Calculated properties

| compound | symmetry | theory | ε2^inter(3 eV) | ε2^inter(5 eV) |
|---|---|---|---|---|
| LiN | Immm, No. 71 | r²SCAN | 0.84 | 1.3 |